First-principles data

At the r2SCAN meta-GGA level, aluminum dissolved at low concentration in CoGa3 in P42/mnm (remark: it replaces Ga) shows a ΔH_sol at saturation of 0.11 eV and a volume change of -0.6 Å³ per solute atom. At the HSE06 hybrid DFT level, germanium on the copper site in Cu2CdGeTe4 in I-42m (remark: further charges may be stable) shows a (0/+1) thermodynamic transition level above the valence band edge of 0.67 eV and a (0/+1) thermodynamic transition level below the conduction band edge of 0.02 eV. According to r2SCAN with HSE06 band edges, the nitrogen self-interstitial in α-SrCN2 has a (0/+1) thermodynamic transition level above the valence band edge of 1.97 eV, a (0/+1) thermodynamic transition level below the conduction band edge of 2.87 eV, a (−1/0) thermodynamic transition level above the valence band edge of 2.66 eV, a (−1/0) thermodynamic transition level below the conduction band edge of 2.17 eV, a (−3/−2) thermodynamic transition level above the valence band edge of 4.46 eV and a (−3/−2) thermodynamic transition level below the conduction band edge of 0.38 eV. According to r2SCAN meta-GGA, a chemically disordered alloy of Cu2Zn0.875Mg0.125SiS4 in Pmn21 has a ΔHf of -0.70 eV per atom. At the r2SCAN with HSE06 band edges level, C on O's site in Hf2ON2 in P1 (site 1a at 0.22 0.74 0.21, in the growth that favours it most) (remark: further charges may be stable) shows a defect formation energy at mid-gap of 3.47 eV. According to r2SCAN meta-GGA, a CsCl-type ScRh(110) slab (top layer ScRh, then ScRh) has a tensile surface stress τ averaged over in-plane directions of 2.3 N/m. At the r2SCAN meta-GGA level, a vacancy of Si next to interstitial H in diamond cubic Si in Fd-3m shows a binding energy Eb (energy cost of separating the pair) for V(Si)^0 + H(i)^+1 → (V(Si)-H(i))^+1 of 1.87 eV, a binding energy Eb (energy cost of separating the pair) for V(Si)^-1 + H(i)^+1 → (V(Si)-H(i))^0 of 2.28 eV and a binding energy Eb (energy cost of separating the pair) for V(Si)^0 + H(i)^-1 → (V(Si)-H(i))^-1 of 2.39 eV. According to r2SCAN+U, a CoPtF6(0001) slab in R-3 (top layer a half layer of Co, then 3 F) has a local moment on the cobalt atoms nearest the surface of 2.59 μ_B. According to r2SCAN meta-GGA, a DyCuSi(10-10) slab in P63/mmc (top layer 2 Dy, then CuSi and, on the other side, top layer CuSi, then CuSi) has an average surface energy of the two slab faces of 1.98 J/m² and a mean direction-averaged surface stress (tensile positive) of 1.1 N/m. At the r2SCAN+rVV10 level, the (20-1) surface of PdSiSe3 in C2/m (ending in Se over Pd) shows an out-of-plane displacement of outer selenium atoms (positive away from the slab centre) of 0.01 angstrom. According to r2SCAN meta-GGA, a SrScSi4N7(10-11) slab in P63mc (top layer N, then SrN (out of SrSiN) and Si and, on the other side, top layer Si (out of SrSiN), then 3 N) has an average surface energy of the two slab faces of 2.40 J/m² and a mean direction-averaged surface stress (tensile positive) of 0.3 N/m. At the r2SCAN meta-GGA level, the (110) surface of Pr3Tl5 in Cmcm (ending in Tl over Tl and 2 Pr) shows a vacuum work function of 3.50 eV. At the r2SCAN with HSE06 band edges level, a zinc-site vacancy in Ag2CdZn3Ga2S8 in P1 (site at 0.49 0.83 0.76, multiplicity 1, Wyckoff letter a) (remark: further charges may be stable) shows an unpaired-electron count n_unp at a net charge of +2 of 0.00, an unpaired-electron count n_unp at a net charge of -1 of 1 and an unpaired-electron count n_unp at a net charge of -2 of 0.00. At the r2SCAN meta-GGA level, a green phase BaY2CuO5(001) slab (top layer Cu, then 2 O) shows a specific surface energy of 1.35 J/m². At the r2SCAN with HSE06 band edges level, a substitutional vanadium impurity at the tin site in inverse spinel Mg2SnO4 in Imma shows an unpaired-electron count n_unp at a net charge of +1 of 0.00, an unpaired-electron count n_unp at a net charge of 0 of 1 and an unpaired-electron count n_unp at a net charge of -1 of 2. According to r2SCAN meta-GGA, a self-localized hole in Cu2HgSiSe4 in Pmn21 (remark: no self-trapped carrier was found) has a polaron binding energy of 0.00 eV. According to r2SCAN with HSE06 band edges, interstitial H in PbTi3O7 in P21/m (in the growth that favours it most) (remark: further charges may be stable) has an E_f(q = +1, EF = E_VBM) of -1.25 eV and an E_f(q = -1, EF = E_VBM) of 4.70 eV. According to r2SCAN meta-GGA, the (001) surface of HfGeS in P4/nmm (ending in S over Hf) has a tensile surface stress τ averaged over in-plane directions of 3.6 N/m. At the HSE06 hybrid DFT level, N on Se's site in K4GeSe4 in P-43n (site 8e at 0.4 0.4 0.4) shows a (+1/+2) thermodynamic transition level above the valence band edge of 0.05 eV, a (+1/+2) thermodynamic transition level below the conduction band edge of 3.18 eV, a (0/+1) thermodynamic transition level above the valence band edge of 1.00 eV, a (0/+1) thermodynamic transition level below the conduction band edge of 2.24 eV, a (−1/0) thermodynamic transition level above the valence band edge of 2.02 eV and a (−1/0) thermodynamic transition level below the conduction band edge of 1.21 eV. According to r2SCAN meta-GGA, a Pd5In3(010) slab in Pbam (top layer PdIn, then Pd) has a vacuum work function of 4.49 eV. At the r2SCAN meta-GGA level, the (001) surface of RbEr2Cu3S5 in Cmcm (ending in half a plane of RbCuS over S) (remark: 4f levels left out) shows a filled surface-state level above Ev of 0.41 eV and a tensile surface stress τ averaged over in-plane directions of 0.2 N/m. At the r2SCAN with HSE06 band edges level, arsenic on the phosphorus site in Zn2Sn2AsP3 in C2 (Wyckoff position 4c at (0.25, 0.26, 0.77), growth conditions giving the defect its lowest formation energy) shows a defect formation energy at mid-gap of 0.03 eV. According to r2SCAN meta-GGA, a ZrRu3C(111) slab in Pm-3m (top layer ZrRu3, then C) has a vacuum work function of 4.90 eV. At the r2SCAN meta-GGA level, a neutral oxygen-site vacancy in pyrochlore Bi2Sn2O7 (Wyckoff position 8a at (0.12, 0.12, 0.12), O-rich limit) (remark: Another defect let the crystal relax to a form that is 16 meV per atom lower, so the crystal is unstable at 0 K, and these numbers are for the undistorted form) shows a formation energy of the unrelaxed defect of 3.47 eV and a change in net magnetisation of 0.0 μ_B.